Within r2SCAN, orthorhombic Be2 Ge3 O8 (Pmn21) is found to have a shear modulus of 148 GPa and a Young's modulus of 367 GPa.